Computed values

CrZrHfN3 (space group P3m1, no. 156), -0.75% axial strain in the [1-100] direction by HSE06 hybrid DFT -> calculated band gap Eg 0.00 eV
ZnK4P2 (space group C2221, no. 20), (001) plane strained biaxially by +4.5% by HSE06@PBE -> calculated band gap Eg 1.59 eV
SnScGeSbSe5 (space group P3m1, no. 156), (0001) plane strained biaxially by +1% by DFT-LDA -> calculated band gap Eg 0.58 eV
AlSc2YN4 (space group I4/mmm, no. 139) by DFT (PBEsol) -> calculated band gap Eg 0.29 eV